DFT results

PET-OMAD-S (machine-learned potential) run on Hf3MgN4 (space group Pm-3m, no. 221) finished: incompressibility = 220 GPa
PBEsol run on Zn2Cu4Y (space group I4/mmm, no. 139) finished: incompressibility = 118 GPa
PET-MAD-S 1.6 (machine-learned potential) run on Al5Ir3 (space group P2/m, no. 10) finished: incompressibility = 129 GPa
PET-OMAD-S (machine-learned potential) run on GaZn2AgSr (space group Imm2, no. 44) finished: incompressibility = 57 GPa
PBEsol run on Sn2CdMgO6 (space group Pm, no. 6) finished: incompressibility = 108 GPa
LDA run on GaSc3 (space group Pm-3m, no. 221) finished: incompressibility = 75 GPa
HSEsol run on AlMn3Cr2 (space group P4/mmm, no. 123) finished: incompressibility = 279 GPa
PBEsol run on Pt2ZnMgO6 (space group R3, no. 146) finished: incompressibility = 206 GPa
PBEsol run on Ba4Hf3TiO12 (space group Amm2) finished: incompressibility = 157 GPa
HSE06 run on MoPtZn (space group P4mm) finished: incompressibility = 180 GPa
PET-OMAD-S (machine-learned potential) run on In4RhIr3 (space group Im-3m, no. 229) (remark: doubtful: the cell is unstable against strain in DFT) finished: incompressibility = 178 GPa
PBEsol run on ZnCuPd (space group I4mm, no. 107) finished: incompressibility = 162 GPa
SevenNet-0 (machine-learned potential) run on Fe7Pd (space group Im-3m) finished: incompressibility = 185 GPa
PET-OMat-S (machine-learned potential) run on Au2Zr3Hf (space group P4mm, no. 99) finished: incompressibility = 116 GPa
PET-OMat-S+D3(BJ) (machine-learned potential) run on YTeI (space group P4/nmm, no. 129) finished: incompressibility = 50 GPa
MACE-MPA-0+D3(BJ) (machine-learned potential) run on ZnSiO3 (space group R3c, no. 161) finished: incompressibility = 233 GPa [experiment: ZnSiO3 (high-pressure P21/c clinopyroxene): bulk modulus = 68 GPa (high-pressure phase, K0 referred to zero pressure)]
r2SCAN run on ThSiO4 (space group I41/amd) finished: incompressibility = 179 GPa
SevenNet-0 (machine-learned potential) run on CuNiCo (space group P4mm, no. 99) finished: incompressibility = 187 GPa
PBEsol run on M'-type TaLuO4 finished: incompressibility = 148 GPa
SevenNet-l3i5 (machine-learned potential) run on Ti2HfScO4 (space group P2/m, no. 10) finished: incompressibility = 237 GPa
PBEsol run on AlB4P4Sb (space group I-4) finished: incompressibility = 133 GPa
MACE-MPA-0 (machine-learned potential) run on ZnMnBaF6 (space group P312, no. 149) finished: incompressibility = 55 GPa
MACE-MPA-0 (machine-learned potential) run on Zn2TiSi (space group P4/mmm, no. 123) finished: incompressibility = 128 GPa
PBEsol run on Sc2Ru4ZnGa (space group P4/mmm) finished: incompressibility = 181 GPa
MACE-MPA-0 (machine-learned potential) run on Fe3Co2 (space group C2/m, no. 12) finished: incompressibility = 208 GPa
rVV10 run on ScLu3C2F4 (space group Cm, no. 8) finished: incompressibility = 59 GPa
HISS run on K2TeS2 (space group Cmc21) finished: incompressibility = 19 GPa
rVV10 run on Ti2SSeTe2 (space group P3m1, no. 156) finished: incompressibility = 35 GPa
PBEsol run on Al2CaSe3S (space group Ccc2, no. 37) finished: incompressibility = 39 GPa
HSE06 run on Ba2Sb (space group Fm-3m, no. 225) finished: incompressibility = 25 GPa
PBEsol run on Rb2MnCl4Br2 (space group I4/mmm) finished: incompressibility = 13 GPa
PBEsol run on Ru6ZrP4 (space group P-6m2, no. 187) finished: incompressibility = 273 GPa